1. Zn2P2S6 (No. 148): r2SCAN+rVV10 ab-plane effective electron mass 0.25 m0, electron effective mass along the c axis 1.2 m0
2. CsIrS2 (R-3m): DFT-r2SCAN ab-plane effective electron mass 0.39 m0, electron effective mass along the c axis 0.64 m0
3. C14H10N2O4PtS4 (P-1): r2SCAN+rVV10 m_e* (14° from a*) 0.68 m0, m_e* at 11° from [01−1] 2.2 m0, m_e* at 11° from [111] 7.4 m0
4. SrGa2S4 (Fddd): DFT-r2SCAN electron effective mass along the c axis 0.47 m0, electron effective mass m_e* along the a direction 0.67 m0, electron effective mass along the b axis 2.0 m0
5. Mg4MnSe5 (No. 82): r2SCAN+rVV10 ab-plane effective electron mass 0.26 m0, electron effective mass along the c axis 0.25 m0
6. C10H12ClNO3S (P-1): r2SCAN+rVV10 m_e* at 6° from [110] 2.3 m0, m_e* at 16° from [1−1−1] 7.4 m0, electron effective mass m_e* at 15° from the (001) normal 16 m0
7. La3GaCrS7 (No. 173): DFT-r2SCAN ab-plane effective electron mass 30 m0, electron effective mass along the c axis 2.1 m0
8. Na2Cu2USe4 (C2/m): DFT-r2SCAN electron effective mass along the b axis 3.6 m0, m_e* at 3° from a 14 m0